- O solute atom at a CSL interface of Cu(111) and Mo(110), most stable solute site, one solute atom every 1.11 nm², 10:8 match of surface cells, rotated 5.3°, Mo strained 0.3% and -1.7% in-plane: DFT-r2SCAN (remark: an idealized interface, with no sites tried inside the Mo) shortest O-Cu distance from the solute 2.02 Å, shortest O-Mo distance from the solute 2.02 Å, atoms-in-molecules (AIM) charge of the O solute atom -1.22 e, volume of the Voronoi polyhedron around the O solute 8.9 Å3